DFT results

AM05 run on Ca2MnSbO6 in C2/m, neutral Ca-on-Sb antisite, 40-atom cell (remark: not the ground state) finished: net spin magnetization integrated over the cell = 13 Bohr magnetons, maximum local spin moment = 2.964 Bohr magnetons
PET-OMat-S (machine-learned potential) run on monoclinic AgTeI in C2/m, #12 finished: bulk modulus K = 10 GPa
HSE06 run on monoclinic SnSi₇C₈ in C2, #5, neutral C vacancy defect (site 4 of 4), periodic cell with 48 atoms finished: average outward displacement of the defect's nearest neighbors = -0.068 Å, largest host-atom relaxation distance = 0.331 Å
PBEsol+D3 run on tetragonal Mg₃Zn₂In(110) surface in P4/mmm, #123, film 9.2 angstroms in thickness (remark: doubtful) finished: DOS within ~0.2 eV of EF = 0.475 states/eV per atom
PBEsol run on tetragonal La₄Ge₂As in I4̄2d, #122, Ge-site Si, substituted fraction x = 1/8 finished: DOS within ~0.4 eV of EF = 0.703 states/eV per atom
LDA run on pseudobrookite Sc₂TiO₅(001) surface, film 20.0 angstroms in thickness (remark: doubtful: it includes the strain energy of another functional's geometry) finished: surface energy = 1.23 J m⁻²
PBEsol run on monoclinic PtNiZn₃(001) surface in C2/c, #15, film 8.6 angstroms in thickness finished: DOS within ~0.2 eV of EF = 0.400 states/eV per atom
rVV10 run on TiRhCoSn in F-43m, (110) surface, 6.5 Å film (remark: not the ground state) finished: magnetic moment = 0.00 μB per atom
PBEsol run on tetragonal Sr₄Zn(101) surface in I4/m, #87, film 7.5 angstroms in thickness finished: DOS within ~0.2 eV of EF = 1.252 states/eV per atom
N12 run on LN-type ZnSnO₃, Sn-site Ca, substituted fraction x = 1/8 finished: theoretical largest gap near EF = 1.691 eV, theoretical HOMO-LUMO energy gap ΔEHL = 0.000 eV; vs experiment: undoped ZnSnO3 (R3c): band gap = 3.4 eV
HSE06 run on trigonal SrCaGe in P31m, #157 finished: theoretical largest gap near EF = 0.220 eV, theoretical HOMO-LUMO energy gap ΔEHL = 0.220 eV
r²SCAN-L run on Ca2Nb3O8 in C2/m, neutral Nb vacancy (site 2 of 2), 26-atom cell (remark: doubtful: a missing or small moment may come from starting with too little spin, or none) finished: DOS within ~0.4 eV of EF = 0.105 states/eV per atom